Computed values

PtCu intermetallic (Pm-3m, #221) was studied in DFT-HSE06, where its cell volume per atom equals 13.5 Å³/atom.
Within r2SCAN+rVV10+SOC, Ga3AlN2P2 (Amm2) is found to have a formation energy per atom of -0.49 eV/atom.